Measurements on Rh (Fm-3m) find a work function of 4.65 eV (mean of literature values, surface cleanliness less certain). r2SCAN meta-GGA gives the (211) facet of metallic rhodium [Fm-3m] (15.5 Å thick slab, relaxed (1×1) surface, cleaved between atomic layers 0.78 Å apart) (remark: r2SCAN probably overstates the clean faces' magnetism) an electron work function of 4.83 eV.